DFT results

SrNi2Si2 [Cmcm, orthorhombic] | r2SCAN | plasma energy ħω_p 3.80 eV | vF,rms 5.32 ×10⁵ m/s | figure of merit ρ0λ 18.7 ×10⁻¹⁶ Ω m² | lowest free-carrier plasma energy 3.59 eV | largest principal value of ωp 3.98 eV | best-axis ρλ 17.5 ×10⁻¹⁶ Ω m²